Ag₂GeMnSe₄ (I4̄2m, #121) was studied in PET-OMat-S (machine-learned potential), where its C44 equals 21.46 GPa, its Poisson's ratio (Voigt–Reuss–Hill average) equals 0.353, its longitudinal wave velocity of the polycrystalline aggregate equals 3.654 km/s, its transverse acoustic velocity vT in polycrystalline form equals 1.740 km/s and its Debye temperature from elastic wave velocities equals 196.5 K. Be₂NaP₃Zn₂ (R3̄m, #166) (R-3m order with 100% unlike pairs) was studied in PBE0-1/3, where its computed VBM–CBM gap equals 1.94 eV.